DFT results

The Si–Si complex (Si_Ga–Si_Ga) in zinc blende GaP (Cs geometry, charge q = 0) was studied in HSE06 at r2SCAN's lattice (remark: the structure may be metastable in r2SCAN), where its mean Si–P distance (3 P neighbours) at the defect Si with the shorter distance to its nearest P, 64-site cell, 1 k-point equals 2.259 Å and its mean distance from Si to 3 P neighbours for the defect's Si with the longer distance to its nearest P, 64-site cell, one k-point equals 2.273 Å.